First-principles data

Formula & Space group & Method & Bulk elastic modulus [GPa] \\
\hline
Ni4YTb & F-43m, #216 & PET-OMat-S (machine-learned potential) & 117 \\
Pd2MoNbSi2 & Pmn21, #31 & PET-OMat-S (machine-learned potential) & 194 \\